Calculated properties

W<sub>3</sub>Ag(010) surface in No. 65, 6.6 Å slab by PBEsol => γ<sub>surf</sub> 2.72 J/m2
Ta<sub>2</sub>NbSi<sub>6</sub>(001) surface in No. 21, 13.1 Å slab by r2SCAN (remark: doubtful: it includes the strain energy of another functional's geometry) => γ<sub>surf</sub> 2.54 J/m2
ordered Ge<sub>0.5</sub>Si<sub>0.5</sub>O<sub>2</sub>(100) surface in No. 65, 6.1 Å slab by rigid-ion Morse (force field) => γ<sub>surf</sub> 1.80 J/m2
TiNbAlC(11-20) surface in No. 187, 4.6 Å slab by PBEsol => γ<sub>surf</sub> 2.77 J/m2
CuSn4 in Ccce, (110) surface, 8.3 Å film by LDA (remark: doubtful: it includes the strain energy of another functional's geometry) => γ<sub>surf</sub> 0.58 J/m2
Ca<sub>2</sub>Au<sub>2</sub>Pb(100) surface in No. 127, 11.7 Å slab by PBE (remark: doubtful: it includes the strain energy of another functional's geometry) => γ<sub>surf</sub> 0.74 J/m2
LuAuSn in F-43m, (110) surface, 4.6 Å film by PET-MAD-S 1.6 (machine-learned potential) => γ<sub>surf</sub> 1.26 J/m2
rock-salt PbTe(001) surface in No. 225, 16.4 Å slab by RPBE (remark: doubtful: it includes the strain energy of another functional's geometry) => γ<sub>surf</sub> 0.09 J/m2
YRuBi(110) surface in No. 216, 11.8 Å slab by PBE => γ<sub>surf</sub> 0.87 J/m2
ordered Sn<sub>0.5</sub>Ge<sub>0.5</sub>O<sub>2</sub>(010) surface in No. 65, 6.6 Å slab by r2SCAN (remark: doubtful: it includes the strain energy of another functional's geometry) => γ<sub>surf</sub> 1.16 J/m2
rhombohedral Bi(11-20) surface, 18.1 Å slab by PBEsol => γ<sub>surf</sub> 0.52 J/m2; vs observed: Bi (phase not stated): mean surface energy 0.501 J/m² (509 to 518 K)
Y<sub>4</sub>AgHg<sub>2</sub>In(11-20) surface in No. 166, 12.9 Å slab by r²SCAN+rVV10 (remark: doubtful: it includes the strain energy of another functional's geometry) => γ<sub>surf</sub> 1.16 J/m2
cuprite (Cu<sub>2</sub>O), (111) slab, 12.2 Å slab by LDA (remark: doubtful: it includes the strain energy of another functional's geometry) => γ<sub>surf</sub> 1.37 J/m2
ordered Sn<sub>0.5</sub>Si<sub>0.5</sub>O<sub>2</sub>(010) surface in No. 65, 12.9 Å slab by PBEsol => γ<sub>surf</sub> 1.24 J/m2
Al<sub>2</sub>CS(11-20) surface in No. 160, 10.4 Å slab by PBE => γ<sub>surf</sub> 1.15 J/m2
AuCu<sub>2</sub>Al(110) surface in No. 47, 8.8 Å slab by MACE-MPA-0 (machine-learned potential) => γ<sub>surf</sub> 0.83 J/m2
Al<sub>2</sub>S<sub>3</sub>(0001) surface in No. 167, 8.2 Å slab by PBEsol => γ<sub>surf</sub> 0.15 J/m2
orthorhombic ZnGeN<sub>2</sub>(100) surface in No. 33, 5.5 Å slab by PET-OMAD-S (machine-learned potential) => γ<sub>surf</sub> 1.55 J/m2
ordered Mo<sub>0.5</sub>W<sub>0.5</sub>Si<sub>2</sub>(010) surface in No. 65, 11.7 Å slab by optB86b-vdW (remark: doubtful: it includes the strain energy of another functional's geometry) => γ<sub>surf</sub> 2.70 J/m2
Ba<sub>2</sub>CaB<sub>2</sub>O<sub>6</sub>(100) surface in No. 12, 12.6 Å slab by AM05 (remark: doubtful: it includes the strain energy of another functional's geometry) => γ<sub>surf</sub> 0.95 J/m2
ZrCuSiP(100) surface in No. 129, 3.6 Å slab by r2SCAN (remark: doubtful: it includes the strain energy of another functional's geometry) => γ<sub>surf</sub> 1.67 J/m2
CsRbFCl(110) surface in No. 99, 9.5 Å slab by PBE => γ<sub>surf</sub> 0.08 J/m2
tetragonal WSi<sub>2</sub>(001) surface, 3.9 Å slab by PBE => γ<sub>surf</sub> 2.38 J/m2
CuAl3 in R-3m, (11-20) surface, 8.5 Å film by EAM (force field) => γ<sub>surf</sub> 1.17 J/m2